Crystal; Case; Functional; Remark; Result
MgO(100), initially bare, with O swapped for 2 F at 8.5 nm⁻²; recoil ejection of MgF from the surface, kick along the outward normal to the group MgF as a whole with ligands that it shared with its neighbours, which has 3 Mg-F, 1 Mg-O and 1 F-Mg bonds to the surface and whose Mg is outermost, 1.41 nm² cell at 0 K, one trajectory after a recoil of 9.7 eV; r2SCAN molecular dynamics; -; "angle between the MgF₂ velocity and the surface normal at the moment of escape 67 deg; parallel kinetic energy E∥ of MgF₂ on clearing the surface 0.90 eV; rotation-vibration kinetic energy of the MgF₂ fragment as it breaks free of the surface 1.52 eV; Ek(slab) when the MgF₂ gets clear of the surface 1.02 eV; largest slab-atom displacement at the moment the ejected MgF₂ comes clear 0.54 Å"
Cl-covered monoclinic HfO₂(1̄11) with 2.3 terminal (on-top) and 6.9 bridging Cl per nm²; recoil ejection of HfCl from the surface, 22.82 eV kick of the HfCl group as a whole away from the surface along its normal, attached through 5 Hf-O and 1 Hf-Cl bonds, Hf 2.30 Å below the topmost atom, 1.31 nm² cell at 0 K, one trajectory; r2SCAN molecular dynamics; -; "angle between the HfClO₂ velocity and the surface normal at the moment of escape 27 deg; parallel kinetic energy E∥ of HfClO₂ on clearing the surface 0.34 eV; rotation-vibration kinetic energy of the HfClO₂ fragment as it breaks free of the surface 0.55 eV; Ek(slab) when the HfClO₂ gets clear of the surface 4.89 eV; largest slab-atom displacement at the moment the ejected HfClO₂ comes clear 1.28 Å"
initially clean Cu(111) with 6.1 H atoms added per nm²; recoil ejection of Cu from the surface, Cu kicked along the outward surface normal with 5.279 eV, bonded by 9 Cu-Cu and 2 Cu-H bonds, 0.94 Å beneath the topmost atom, 0.66 nm² supercell, T = 0 K, single trajectory; r2SCAN molecular dynamics; -; "angle between the CuH velocity and the surface normal at the moment of escape 16 deg; parallel kinetic energy E∥ of CuH on clearing the surface 0.02 eV; rotation-vibration kinetic energy of the CuH fragment as it breaks free of the surface 0.25 eV; Ek(slab) when the CuH gets clear of the surface 0.25 eV; largest slab-atom displacement at the moment the ejected CuH comes clear 0.20 Å"
monolayer MoS₂ with 11.5 O per nm² added; recoil ejection of SO2 from the surface, single 2.747 eV recoil event, entire SO₂ fragment knocked perpendicularly away from the surface, initially held by 2 S–O bonds with its S atom 3.55 Å lower than the highest atom, lateral cell area 1.40 nm², 0 K; r2SCAN molecular dynamics; may be off, as the trajectory didn't conserve energy well; "angle between the SO₃ velocity and the surface normal at the moment of escape 35 deg; parallel kinetic energy E∥ of SO₃ on clearing the surface 0.08 eV; rotation-vibration kinetic energy of the SO₃ fragment as it breaks free of the surface 0.17 eV; Ek(slab) when the SO₃ gets clear of the surface 0.56 eV; largest slab-atom displacement at the moment the ejected SO₃ comes clear 1.61 Å"